{"compound": "Ca2RhAgGa", "space_group": "Imm2", "system": "on the lattice of Ca2RhCuGa", "method": "HISS", "density of states N(E) averaged over approximately EF ± 0.2 eV [states/eV per atom]": 0.330}
{"compound": "PdAg₃", "space_group": "I4/mmm", "method": "HSE06", "density of states N(E) averaged over approximately EF ± 0.2 eV [states/eV per atom]": 0.226, "avg. Fermi velocity vF [10⁵ m/s]": 13.03}
{"compound": "Sb₃Ga₂N₄As", "space_group": "R3m", "method": "PBEsol", "density of states N(E) averaged over approximately EF ± 0.2 eV [states/eV per atom]": 0.283}
{"compound": "MoCu4", "space_group": "R-3m", "method": "PBEsol", "density of states N(E) averaged over approximately EF ± 0.2 eV [states/eV per atom]": 0.502}
{"compound": "Zr2CoNi", "space_group": "P21/m", "system": "at 4 GPa", "method": "LDA", "density of states N(E) averaged over approximately EF ± 0.2 eV [states/eV per atom]": 0.812}
{"compound": "CaY2Te3", "space_group": "P-3m1", "method": "HSE06", "density of states N(E) averaged over approximately EF ± 0.2 eV [states/eV per atom]": 0.282}
{"compound": "ZnSiAs₂", "space_group": "R3m", "system": "under biaxial strain of +1% in the (11-20) plane", "method": "WC", "density of states N(E) averaged over approximately EF ± 0.2 eV [states/eV per atom]": 0.150, "avg. Fermi velocity vF [10⁵ m/s]": 4.264}
{"compound": "Ti₂Hf₂CN₃", "space_group": "Imm2", "method": "r²SCAN", "density of states N(E) averaged over approximately EF ± 0.2 eV [states/eV per atom]": 0.317}
{"compound": "Y₂GaSi₂", "space_group": "P4/mbm", "method": "optPBE-vdW", "remark": "doubtful: the k-mesh, or the interpolation on it, may be too coarse", "density of states N(E) averaged over approximately EF ± 0.2 eV [states/eV per atom]": 0.424}
{"compound": "Ti₂Ni₃Al", "space_group": "P4/mmm", "system": "using the Ti₂Ru₃Al cell parameters", "method": "AM05", "density of states N(E) averaged over approximately EF ± 0.2 eV [states/eV per atom]": 1.151}
{"compound": "TiRe₂Mo", "space_group": "Fm-3m", "method": "PBEsol", "density of states N(E) averaged over approximately EF ± 0.2 eV [states/eV per atom]": 0.401, "avg. Fermi velocity vF [10⁵ m/s]": 4.187, "free-carrier plasma energy averaged over all directions [eV]": 4.148, "product of resistivity and electron mean free path, averaged over directions [10⁻¹⁶ Ω m²]": 16.82}
{"compound": "AgPbF6", "space_group": "P-1", "method": "PBEsol", "density of states N(E) averaged over approximately EF ± 0.2 eV [states/eV per atom]": 0.495}
{"compound": "Cu2HfP2", "space_group": "P-3m1", "system": "at 4 GPa", "method": "optB88-vdW", "density of states N(E) averaged over approximately EF ± 0.2 eV [states/eV per atom]": 0.122}
{"compound": "Ru₅Ge", "space_group": "P2/m", "method": "r²SCAN", "density of states N(E) averaged over approximately EF ± 0.2 eV [states/eV per atom]": 1.034}
{"compound": "BaAgGa₆", "space_group": "P4/mmm", "method": "PBEsol", "density of states N(E) averaged over approximately EF ± 0.2 eV [states/eV per atom]": 0.288, "polycrystalline shear modulus in the Voigt-Reuss-Hill approximation [GPa]": 28.67, "E_VRH [GPa]": 74.52, "stiffness matrix element C11 [GPa]": 88.21, "stiffness matrix element C12 [GPa]": 50.50, "stiffness matrix element C13 [GPa]": 41.55}
{"compound": "Rh₃Sn", "space_group": "Pm-3m", "method": "vdW-DF3-opt1", "density of states N(E) averaged over approximately EF ± 0.2 eV [states/eV per atom]": 1.075, "avg. Fermi velocity vF [10⁵ m/s]": 3.183}